DFT results

BLYP predicts that a neutral Ir vacancy (site 1 of 2) in RuIr2Co [I-4m2] (32-atom cell, from the pure elements) (remark: doubtful: it includes the strain energy of another functional's geometry) has a ΔE_f of 1.2 eV.
LDA predicts that the neutral point defect V_Ga in AgGa2Al5 [C2/m, monoclinic] (32-atom cell) has a density of electronic states g(E) within roughly 0.4 eV on either side of the Fermi level of 0.370 states/eV per atom.
PET-OMat-S (machine-learned potential) gives Li2Mg3CdSc2Te8 [C2] a transverse elastic wave velocity in the polycrystal of 1.165 km/s and a Debye temperature from elastic constants of 120.6 K.
PBEsol+DMFT gives Mn5Fe3Co4Sn2Si2 [I-42m, tetragonal] a largest screened d-shell local moment in the paramagnetic phase of 3.094 μB and a largest instantaneous d-shell magnetic moment of 3.343 μB.
r2SCAN+D4+SOC predicts that Sr2Cu [I4/mcm] has a density of electronic states g(E) within roughly 0.2 eV on either side of the Fermi level of 0.785 states/eV per atom.
HSE06+D3(BJ) gives the point defect Ru_Pt in 1T-PtS2 [P-3m1, trigonal] (1 in 9) a calculated occupied-unoccupied gap of 0.000 eV.
HSE06 gives the neutral point defect V_Zn in Ti2Pt2NiCuZn2 [P-4m2, tetragonal] (32-atom cell, from the pure elements) (remark: doubtful: it includes the strain energy of another functional's geometry) a ΔE_f of 2.0 eV.
r2SCAN predicts that W substituting for Ti in anti-CdI2-type Ti2O [P-3m1] (1 in 18) has a cell length a of 2.951 Å, a lattice parameter c of 4.840 Å, a mean dopant–neighbour distance over the 3 closest atoms of 2.221 Å and a per-atom volume change ΔV/V_0 of -0.015 %.
r2SCAN predicts that the (1 1 0) surface of Rh3Cu7 [C2/m, monoclinic] (10.5 Å film) has a density of electronic states g(E) within roughly 0.2 eV on either side of the Fermi level of 0.962 states/eV per atom.
HSE06 predicts that a neutral Rb interstitial in cubic RbNiF3 [Pm-3m] (30-atom cell) (remark: doubtful: the run may have ended in a false, metastable or unconverged electronic or spin state) has a calculated max. energy gap near E_F of 4.816 eV, a calculated occupied-unoccupied gap of 0.000 eV, a total spin magnetic moment of the cell of 0.000 μB and a maximum local spin moment of 1.766 μB.
MACE-MPA-0 (machine-learned potential) predicts that FeRu4Co4Ni [P4/m] (remark: doubtful: the cell and its end members may not have kept one structure) has an energy of mixing ΔE_mix (reference states: Fe5Co4Ni and Ru5Co4Ni, both in space group P4/m) of 69.83 meV per atom.
MACE-MPA-0 (machine-learned potential) gives the neutral point defect H_i in Ca3Mg7Zn2 [C2/m, monoclinic] (36-atom cell, from the pure elements) (remark: doubtful: the cell, or its vacuum, may be too small for this result) a ΔE_f of -0.5 eV.
PET-MAD-S 1.6 (machine-learned potential) predicts that AuZn5 [P21/m, monoclinic] (remark: doubtful) has a G_VRH of 15.67 GPa, an isotropic Young's modulus in the Voigt–Reuss–Hill (VRH) scheme of 44.39 GPa, a Voigt-Reuss-Hill Poisson ratio ν_VRH of 0.416, a longitudinal sound speed in the polycrystalline material of 3.334 km/s, a transverse elastic wave velocity in the polycrystal of 1.261 km/s and a Debye temperature from elastic constants of 173.8 K.
PBEsol predicts that the neutral point defect V_Zr in Cs2ZrO3 [Cmcm, orthorhombic] (36-atom cell, from the pure elements) has a ΔE_f of 15.8 eV.
r2SCAN predicts that the (100) surface of Cd2HgS2Se [Cmc21] (12.6 Å film) has a surface energy σ of 0.4 J/m^2.
r2SCAN predicts that FePd3Pt [Cm, monoclinic] has a ρ of 12.97 g/cm3, an average distance from each atom to its closest neighbor of 2.712 Å, a cell length a of 8.620 Å, a b-axis lattice constant of 3.887 Å, a lattice parameter c of 6.093 Å and a β (conventional cell) of 134.4 °.
PBEsol gives Y4CoAg [C2/c, monoclinic] a cell length a of 8.397 Å, a b-axis lattice constant of 12.09 Å, a lattice parameter c of 6.009 Å, a ρ of 5.886 g/cm3, an average distance from each atom to its closest neighbor of 2.797 Å and a β (conventional cell) of 104.9 °.
r2SCAN gives the (10-10) surface of AuRhO2 [P63/mmc, hexagonal] (10.6 Å film) a surface energy σ of 1.2 J/m^2.
PBEsol predicts that TaIrO4 [C2/m, monoclinic] has a Debye temperature from elastic constants of 350.6 K.
PET-OMat-S (machine-learned potential) gives the neutral point defect V_Zn in RbKZnGe [Amm2, orthorhombic] (32-atom cell, from the pure elements) a ΔE_f of 1.2 eV.
HSE06 predicts that the point defect Pt_Ru in ordered RuCl2.5I0.5 [Amm2, orthorhombic] (1 in 8) (remark: doubtful: it includes the strain energy of another functional's geometry) has an energy of substitution of 0.5 eV.
HSE06 predicts that the (11-20) surface of HfTa3C2As2 [P3m1] (5.0 Å film) has a calculated band-gap energy of 0.0 eV.
r2SCAN gives the point defect Al_In (site 2 of 2) in ordered In0.5Ga0.5Sb [Pmn21, orthorhombic] (1 in 8) a cell length a of 4.466 Å, a b-axis lattice constant of 17.96 Å, a lattice parameter c of 6.289 Å, a mean dopant–neighbour distance over the 4 closest atoms of 2.697 Å and a per-atom volume change ΔV/V_0 of -1.111 %.
PBEsol predicts that the (11-20) surface of Pd2CuIn [P3m1, trigonal] (8.7 Å film) has a calculated band-gap energy of 0.0 eV.